MACE-MPA-0 (machine-learned potential) gives MoGeAs in P4/nmm a bulk modulus B of 198 GPa. MACE-MPA-0 (machine-learned potential) predicts that BaAl2PbO6 in R-3 has a bulk modulus B of 98 GPa.